r2SCAN-D4/SMD//B3LYP-D4 with no outer waters predicts that the aqueous conversion of [Fe(CN)5(H2O)]³⁻ (octahedral, singlet, ligand bound by 5 C) to [Fe(CN)5]³⁻ (trigonal bipyramidal, quintet, ligand bound by 5 C) (balanced by liquid water; ligand, in any protonation state: cyanide) (remark: not checked against measurements; a species may have a lower form) has a standard Gibbs energy change at 25 °C of 138.8 kJ/mol.